Calculated properties

PBE0-D3(BJ) on r2SCAN+rVV10 geometries run on SiO₂ in a low-density amorphous state, one HF molecule (remark: not checked against measurements; the glass is a bond-switching model) finished: median lowest-site insertion energy E_ins (5 cells, free-gas reference, negative = bound) = -0.41 eV